Computed values

The (11-20) facet of SrMnTeO6 (space group #149) (10.2 Å film) was studied in r2SCAN meta-GGA, where its electron affinity (EA) equals 4.90 eV. Within r2SCAN+rVV10+SOC, the (110) surface of K2LiGaAs2 (space group Cmce) (9.6 Å film) is found to have an electron affinity (EA) of 2.13 eV. Within DFT (PBEsol), a (001) slab of RbNaMgO2 (about 9 Å thick (on the ordered crystal's own axes), with K for the outermost Rb) is found to have an electron affinity (EA) of 1.87 eV. Within HSE06 hybrid DFT, the (100) facet of K2TlVSe4 (space group #121) (7.8 Å film) is found to have an electron affinity (EA) of 3.64 eV. A nanosheet of RhGaSe3 (space group #11) (3 layers) was studied in TASK, where its electron affinity (EA) equals 4.50 eV. The (001) facet of Y2Sc2CSn2 (space group #139) (15.5 Å film) was studied in DFT (PBEsol), where its electron affinity (EA) equals 2.79 eV. When BeO (P63mc) is measured, the electron affinity is 1.5 eV. The (110) facet of zinc-blende beryllium oxide (13.4 Å film) was studied in LAK, where its electron affinity (EA) equals 1.16 eV. Within DFT (PBEsol), the (100) surface of KLiZnTe2 (space group C2/m) (12.0 Å film) is found to have an electron affinity (EA) of 2.68 eV. Within MS-PBEl, the (10-10) facet of AlGeO3 (space group #162) (12.6 Å film) is found to have an electron affinity (EA) of 3.01 eV. The (110) surface of Cs2NaCrF6 (space group Fm-3m) (6.1 Å film) was studied in DFT (PBEsol), where its electron affinity (EA) equals 2.12 eV. Within HSE06 hybrid DFT, the (11-20) surface of CsCrVCl6 (space group P312) (12.4 Å film) is found to have an electron affinity (EA) of 4.43 eV. Within HSE06 hybrid DFT, the (11-20) facet of In2GaNSb2 (space group #156) (10.3 Å film) (remark: doubtful: this k-mesh is coarse for a metal) is found to have an electron affinity (EA) of 4.47 eV.